First-principles data

Crystal & Space group & System & Functional & Calculated VBM–CBM gap [eV] \\
\hline
triclinic Ir$_{8}$Te$_{5}$S$_{7}$ & P1 & (001) biaxial strain, ε = +2.4% & HSE06 & 0.51 \\
monoclinic MoVPt$_{2}$Se$_{8}$ & P2/m & - & r2SCAN+rVV10 & 0.00 \\
orthorhombic Th$_{4}$N$_{2}$Sb$_{2}$SO & C222 & constrained to the Th$_{4}$N$_{2}$Bi$_{2}$SO lattice & PBEsol & 0.24 \\
LiOsAs2O6 & R3 & - & HSE06 & 2.12 \\
hexagonal BaSrO$_{2}$ & P-6m2 & +2% uniaxial deformation along [11-20] & HSE06@PBE & 4.28 \\
cubic ZrIrAs & P-43m & - & optB88-vdW & 0.00 \\
orthorhombic MnFeCo$_{3}$Ni$_{3}$ & Cccm & (001) biaxial strain, ε = +2% & BEEF-vdW & 0.00 \\
tetragonal CoFeAs & P4/nmm & - & r2SCAN+SOC & 0.00 \\
trigonal InBN$_{2}$ & P-3m1 & - & HISS & 0.00 \\
tetragonal Cs$_{2}$KSnOF$_{5}$ & I4mm & -0.8% uniaxial deformation along [110] & HSE06 & 4.72 \\
orthorhombic Au$_{2}$Ag$_{3}$ & Immm & sheared by +3.6% between the [010] and [100] axes & PBEsol & 0.00 \\
rhombohedral Sr$_{2}$PtGe & R3m & - & HSE06 & 0.00 \\